First-principles data

Task: estimate the r2SCAN meta-GGA result for the (10$\bar{1}$0) face of intermetallic Zr$_{2}$V$_{3}$Pt (P6$_{3}$/mmc) (4.4 Å thick film).
Answer: surface energy 2.34 J/m²

Task: estimate the DFT (PBEsol) result for the (11$\bar{2}$0) face of KCrSeTe (R3m) (5.9 Å thick film).
Answer: surface energy 0.51 J/m²

Task: estimate the optB86b-vdW result for the (100) face of calcium magnesium germanide (CaMgGe) (Pnma) (18.5 Å thick film) (remark: doubtful: it includes the strain energy of another functional's geometry).
Answer: surface energy 0.98 J/m²

Q: What does r2SCAN+SOC give for the (100) surface of CaYAgS3 (P21/m) (14.6 Å film) (remark: doubtful: it includes the strain energy of another functional's geometry)?
A: The surface energy is 0.91 J/m².

Q: What does r2SCAN+D3(BJ)-ATM+SOC give for the (100) surface of LaAgCuGe2 (I-4m2) (6.4 Å film) (remark: doubtful: it includes the strain energy of another functional's geometry)?
A: The surface energy is 1.48 J/m².

Task: estimate the PET-OMAD-S (machine-learned potential) result for the (100) face of strontium silver telluride (SrAg$_{2}$Te$_{2}$) (I4/mmm) (6.3 Å thick film).
Answer: surface energy 0.70 J/m²

Task: estimate the MACE-MPA-0 (machine-learned potential) result for the (010) face of WMoSiGe$_{3}$ (Cm) (4.9 Å thick film).
Answer: surface energy 1.86 J/m²

Task: estimate the rMS-RPBEl result for the (110) face of intermetallic Fe$_{2}$PtAu (P4/mmm) (5.7 Å thick film) (remark: doubtful: it includes the strain energy of another functional's geometry).
Answer: surface energy 1.77 J/m²

Task: estimate the DFT (PBEsol) result for the (110) face of intermetallic WNi$_{3}$Zn$_{2}$ (P4/mmm) (7.5 Å thick film).
Answer: surface energy 2.40 J/m²

Q: What does DFT (PBEsol) give for the (010) face of potassium copper niobium selenide (K$_{2}$CuNbSe$_{4}$) (Fddd) (16.7 Å thick film)?
A: The surface energy is 0.23 J/m².

Task: estimate the DFT (PBEsol) result for the (001) surface of Ba3CaMg (Cmcm) (12.5 Å film).
Answer: surface energy 0.39 J/m²

Q: What does HISS give for the (11$\bar{2}$0) face of lithium barium copper phosphide (LiBa$_{2}$CuP$_{2}$) (P$\bar{6}$m2) (4.3 Å thick film) (remark: doubtful: it includes the strain energy of another functional's geometry)?
A: The surface energy is 0.57 J/m².

Task: estimate the r2SCAN meta-GGA result for the (11$\bar{2}$0) face of potassium thallium oxide (KTlO$_{2}$) (R$\bar{3}$m) (5.2 Å thick film).
Answer: surface energy 0.65 J/m²

Task: estimate the r2SCAN meta-GGA result for the (101) face of intermetallic SrMg$_{4}$ (I4/m) (12.8 Å thick film).
Answer: surface energy 0.79 J/m²

Task: estimate the N12 result for the (100) face of intermetallic CaLa$_{2}$Ni$_{2}$ (Cmmm) (8.3 Å thick film).
Answer: surface energy 0.95 J/m²

Q: What does DFT-LDA give for the (110) surface of Sr2MgSn (Fm-3m) (11.3 Å film) (remark: doubtful: it includes the strain energy of another functional's geometry)?
A: The surface energy is 0.62 J/m².

Q: What does PET-OMat-S (machine-learned potential) give for the (110) face of WSb$_{2}$S (C2/m) (9.4 Å thick film)?
A: The surface energy is 0.79 J/m².

Task: estimate the r2SCAN meta-GGA result for the (110) face of intermetallic Hf$_{2}$Pd$_{3}$Ag (P4mm) (7.3 Å thick film).
Answer: surface energy 1.62 J/m²

Task: estimate the BEEF-vdW result for the (110) face of intermetallic Mg$_{4}$La$_{5}$Al (P4/mmm) (8.2 Å thick film) (remark: doubtful: it includes the strain energy of another functional's geometry).
Answer: surface energy 0.86 J/m²

Task: estimate the r2SCAN meta-GGA result for the (10-10) surface of PdRuF6 (R-3) (4.3 Å film).
Answer: surface energy 0.39 J/m²

Q: What does DFT (PBEsol) give for a (100) slab of tetragonal PrIr2Ge2 (P4/nmm) (4.2 Å thick layer)?
A: The surface energy is 1.44 J/m².

Task: estimate the r2SCAN+SOC result for the (100) face of intermetallic SrMg$_{4}$Ga$_{2}$ (Cmmm) (4.5 Å thick film) (remark: doubtful: it includes the strain energy of another functional's geometry).
Answer: surface energy 0.85 J/m²

Q: What does DFT (PBEsol) give for the (100) face of rhodium silicide (Rh$_{2}$Si) (Pnma) (5.4 Å thick film)?
A: The surface energy is 2.57 J/m².

Task: estimate the HSE06 hybrid DFT result for the (10$\bar{1}$0) face of Ni$_{2}$Si (dinickel silicide) (P$\bar{6}$2m) (5.5 Å thick film) (remark: doubtful: it includes the strain energy of another functional's geometry).
Answer: surface energy 2.28 J/m²